hydroxylated α-Al2O3(0001), with 15.3 bridging OH per nm², Al atom (bonded to 3 H and N, and to O of the surface) of intact adsorbed AlH3(NMe3), coverage 0.73 per nm² / HSE06 ΔSCF on r²SCAN+rVV10 geometries (remark: its lab check passed, but had no case like this) / Al 2p3/2 core-level shift with respect to the substrate line -0.08 eV